Co3Pd3In2Bi2 [Pmm2] by DFT-PBEsol → electronic DOS in a window of about ±0.2 eV centered on the Fermi energy 0.752 states/eV per atom, near-EF spin polarization -26.93 %, maximum local spin moment 1.325 μ_B